Simulation summary

According to HSE06 ΔSCF on r2SCAN+rVV10 geometries, a C atom (in C2H6Al; bonded to 3 H and Al, and to Zn of the surface) of reacted AlMe3 (split into C2H6Al (on O and Zn) and CH3 (on In)) on clean surface of InGaZnO₄ in the amorphous phase (0.86 nm⁻² coverage) (remark: its lab check passed, but had no case like this; one small patch, and a learned potential made the glass; other products may be lower) has a core-level C 1s binding energy (from the vacuum level of the adsorbate-free surface, calibrated to one measured line) of 290.14 eV.

According to transition-state theory on rev-vdW-DF2//r2SCAN+rVV10, the reaction O-H* + SiH(NMe2)3 → O-SiH(NMe2)2* + HNMe2 (SiH(NMe2)3 = tris(dimethylamino)silane) at a full inhibitor layer of (dimethylamino)trimethylsilane (bound by SiMe3(NMe2) + H* → SiC3H9* + C2H7N; 2.8 per nm²), less one molecule per cell, on a-SiO₂ slab with 4.1 surface OH per nm² (1.45 nm² slab cell, gas phase at 10 Pa) (remark: not checked against measurements; a higher saddle may lie on the way; an unconfirmed saddle; one patch of a glass that a learned potential made; the slab has a lower form; with estimated vibrations) has a Arrhenius activation energy of the reaction from the adsorbed state (250 °C) of 0.94 eV, a log10 of the rate constant of the reaction from the adsorbed state in s⁻¹ (250 °C) of 2.2 and a log10 of the reaction probability per collision (250 °C) of -11.2.